First-principles data

Calculations on electrons in Ge3As2P in C2/m, no. 12 with HSE06 + SOC yield a highest power factor over relaxation time (300 K) of 17 ×10¹⁰ W/(m K² s), a highest power factor over relaxation time (600 K) of 54 ×10¹⁰ W/(m K² s) and a highest power factor over relaxation time (900 K) of 98 ×10¹⁰ W/(m K² s).
Calculations on Lu2Si2O7 in P43212, no. 96 with DFT (r2SCAN) yield a highest phonon frequency of 1084 cm-1, a highest longitudinal phonon frequency at gamma of 1084 cm-1, a mean phonon frequency of 451 cm-1, a Debye temperature of the mean phonon frequency of 864 K, a widest phonon gap of 99 cm-1 and a zero point energy of 83.8 meV/atom.
Calculations on Y4C3 in I-43d (at 600 K) with DFT (r2SCAN) yield a median free path (heat carriers) of 2.1 nm, a median speed (heat carriers) of 2.3 km/s and a median lifetime (heat carriers) of 0.95 ps.
With DFT (r2SCAN), we obtain for layered perovskite La2Ti2O7 in P21, no. 4 an elastic constant (C44) of 40.4 GPa, an elastic constant (C55) of 79.2 GPa, an elastic constant (C66) of 121 GPa, an elastic constant (C15) of 0.6 GPa, an elastic constant (C25) of 0.0 GPa and an elastic constant (C35) of 0.4 GPa.
With r2SCAN+rVV10, we obtain for TlLuTe2 in R-3m, no. 166 a rms displacement at 298 K (Tl, c) of 0.145 Å, a rms displacement at 298 K (Tl, perpendicular to c) of 0.154 Å, a rms displacement at 298 K (Lu, c) of 0.111 Å, a rms displacement at 298 K (Lu, perpendicular to c) of 0.095 Å, a rms displacement at 298 K (Te, c) of 0.105 Å and a rms displacement at 298 K (Te, perpendicular to c) of 0.099 Å.
Calculations on ZrTi3Sb2P2 in P3m1, no. 156 with PBEsol + SOC yield a resistivity at 300 K (a) of 34 μΩ cm and a resistivity at 300 K (c) of 41 μΩ cm.
Calculations on AsS2 in P21 (at 300 K) with r2SCAN+rVV10 yield a median free path (heat carriers) of 26 nm, a median speed (heat carriers) of 1.9 km/s and a median lifetime (heat carriers) of 12 ps.
With DFT (r2SCAN), we obtain for LaPd in Cmcm, no. 63 a superconducting gap of 0.058 meV, a London penetration depth of 49 nm, a coherence length of 1400 nm, a Sommerfeld coefficient with phonon enhancement of 4.8 mJ/(K² mol of formula units), a states of both spins at Fermi level of 0.69 per eV per atom and a plasma energy of 4.8 eV.